DFT results

Al<sub>6</sub>PNAs<sub>4</sub> in Pmm2 by DFT-PBEsol → ρ<sub>calc</sub> 3.523 g/cm³, mean nearest-neighbor separation 2.245 Å, unit cell dimension a 3.832 Å, lattice parameter b 11.66 Å, c lattice constant 5.344 Å
BVC2 in P63mc by optB88-vdW → calculated band gap 0.0 eV
L12 Ni<sub>3</sub>Fe by DFT (r2SCAN) → electronic DOS in a window of about ±0.2 eV centered on the Fermi energy 0.564 states/eV per atom, degree of spin polarisation around E<sub>F</sub> -55.15 %, largest local spin magnetic moment μ<sub>spin</sub> 3.130 Bohr magnetons; vs measured: ordered moment = 2.97 μB (Cu3Au type, for Fe, ordered, neutron diffraction)
ordered HgS<sub>0.5</sub>Se<sub>0.5</sub> in P3m1, -3.6% isotropic strain within the (0001) plane by DFT-PBEsol → lowest optical phonon frequency at Γ (imaginary shown as negative) 17.48 1/cm